Calculated properties

| Crystal | System | Theory | Result |
|---|---|---|---|
| the gas-phase silylation Ir(acac)(cod) + SiH4 → Ir(SiH3)(cod) + Hacac | Hacac: acetylacetone (enol), acac: acetylacetonate, cod: 1,5-cyclooctadiene | ωB97X-D3(BJ) | new Ir–Si bond length in the first product 2.38 Å; Mayer bond order of the first product's new iridium–silicon bond 0.93; q_Hirshfeld(Ir) in product 1 0.15 e; d(H–O) of the new bond in the second product 1.01 Å; Mayer bond order of the new H-O bond in the second product 0.86 |
| gaseous Ir(SiH3)(CO)4 | name: tetracarbonyl(silyl)iridium | ωB97X-D3(BJ) | Ir–Si interatomic distance 2.442 Å; minimum Ir–C distance between central atom and ligand 1.939 Å; longest centre–ligand distance r_max(Ir–C) 1.975 Å; smallest C–Ir–C valence angle 97 degrees; max. bond angle C-Ir-C 119 degrees; smallest angle between Ir–C and Ir–Si bonds at the same Ir atom 83 degrees |
| gaseous Ir(SiH3) | name: (silyl)iridium | ωB97X-D3(BJ) | Ir–Si interatomic distance 2.289 Å |
| gas-phase silylation Ir(C2H4)2Cp + SiH4 → Ir(C2H4)2(SiH3) + CpH | - | ωB97X-D3(BJ) | new Ir–Si bond length in the first product 2.25 Å; Mayer bond order of the first product's new iridium–silicon bond 1.20; q_Hirshfeld(Ir) in product 1 0.16 e; d(H–C) of the new bond in the second product 1.11 Å; Mayer bond order of the new H-C bond in the second product 0.92 |
| gaseous Ir(SiH3)(CO)3⁺ | doublet, cation of: tricarbonyl(silyl)iridium | ωB97X-D3(BJ) | Ir–Si interatomic distance 2.391 Å; Ir(center)–C(ligand) distance 1.965 Å; smallest C–Ir–C valence angle 96 degrees; max. bond angle C-Ir-C 167 degrees; smallest angle between Ir–C and Ir–Si bonds at the same Ir atom 87 degrees; widest angle at iridium between Ir–C and Ir–Si bonds 101 degrees |
| gas-phase silylation Ir(CH2CHCHCH2)Cp + SiH4 → Ir(CH2CHCHCH2)(SiH3) + CpH | - | ωB97X-D3(BJ) | new Ir–Si bond length in the first product 2.21 Å; Mayer bond order of the first product's new iridium–silicon bond 1.28; q_Hirshfeld(Ir) in product 1 -0.12 e; d(H–C) of the new bond in the second product 1.11 Å; Mayer bond order of the new H-C bond in the second product 0.92 |